Calculated properties

According to r2SCAN+rVV10, WF6 adsorbed on bare C54-TiSi2(001) (coverage 0.64 per nm², intact) (remark: the thin slab distorts; the surface is metastable, as it has a lower form; at best metastable, as a reacted form is lower in r2SCAN+rVV10) has a shortest W(adsorbate)-Ti(surface) bond length of 2.75 Å, a shortest W(adsorbate)-Si(surface) bond length of 2.55 Å, a shortest F(adsorbate)-Ti(surface) bond length of 1.94 Å and a largest change in W–F bond distance upon adsorption of 0.316 Å.
At the rev-vdW-DF2 level, W(CO)6/TiN(111) (Ti-terminated, clean) (non-dissociative adsorption, θ = 1.08 nm⁻²) shows a shortest W(adsorbate)-Ti(surface) bond length of 2.69 Å.